First-principles data

When a thin (001)-oriented layer of MgO (≈8 Å thick, Mg → Cd substitution at the outermost Mg sites) is calculated with HSE06@PBE, the calculated minimum direct band gap is 3.130 eV.

When α-cristobalite GeO2 (P41212) is calculated with HSE03, the calculated minimum direct band gap is 4.659 eV. In the lab, GeO2 (rutile, P42/mnm) shows a band gap of 4.68 eV.

When a (110)-oriented surface of Si (5.8 Å slab, dangling bonds saturated with H) is calculated with DFT (PBEsol), the calculated minimum direct band gap is 1.382 eV. Experiment gives bulk Si (diamond, Fd-3m) a smallest direct gap of 3.4 eV (approximate).

When a nanosheet of orthorhombic SnSe (Pnma, orthorhombic) (2-layer-thick film) is calculated with optB88-vdW, the calculated minimum direct band gap is 1.209 eV. In experiments on bulk SnSe (Pnma), the smallest direct gap is 1.3 eV (bulk).

We ran AM05 on a (001)-oriented surface of AgAsO2 (C2, monoclinic) (thickness t = 12.6 Å) and found that its calculated minimum direct band gap is 2.449 eV.

When a thin (110)-oriented layer of AlP (≈10 Å thick, P → As substitution at the outermost P sites) is calculated with DFT (PBE), the calculated minimum direct band gap is 1.322 eV.

When a (100)-oriented surface of Ge2Si (Pmn21, orthorhombic) (8.0 Å slab, dangling bonds saturated with H) is calculated with TPSS, the calculated minimum direct band gap is 1.297 eV.

We ran hybrid DFT (HSE06) on the (110) surface of galena (PbS) (Fm-3m) (12.5 Å film) and found that its calculated minimum direct band gap is 1.597 eV. When bulk PbS (rocksalt, Fm-3m) is measured, the smallest direct gap is 0.41 eV (300 K, direct).